DFT results

Compound  Space group  System  Method  Remark  Result
ScPdP  No. 62  -  LDA  doubtful: it includes the strain energy of another functional's geometry  enthalpy of formation -1.37 eV atom⁻¹
TaW3S5Se3  No. 6  point defect Mo(W) (next to 2 S and 4 Se), 1 out of 6  v2-sregTM  -  density of states N(E) averaged over approximately EF ± 0.4 eV 0.233 states/eV per atom
PdAl  P213  Cd substituting for Al, 1 in 16  GGA-PBEsol  -  density of states N(E) averaged over approximately EF ± 0.4 eV 0.304 states/eV per atom
Pt2Si3  No. 194  -  AM05  -  density of states N(E) averaged over approximately EF ± 0.4 eV 0.294 states/eV per atom